Q: What does PBEsol on rescaled r²SCAN geometries give for a free-standing 1.05 nm diameter [110] nanowire of HfN (Fm-3m) (24 atoms per repeat, as Hf12N12, in a competing nonmagnetic state)?
A: The ΔE per 24-atom cell with respect to the magnetic configuration with moments of up to 0.28 μB totalling 0.65 μB is 0.061 eV.